Calculated properties

Calculations on antisite–interstitial pair (W_Al + Al_i) in Al$_{5}$W in P6$_{3}$22, #182 (most stable of the geometries considered) with PBEsol + dilute-defect thermodynamics with r2SCAN vibrations (remark: not checked against measurements) yield a log10 of the equilibrium concentration per lattice site at 400 °C (stoichiometric crystal) of -39.1, a log10 of the equilibrium concentration per lattice site at 400 °C (0.2 at.% excess Al) of -45.6 and a log10 of the equilibrium concentration per lattice site at 400 °C (0.2 at.% excess W) of -32.4.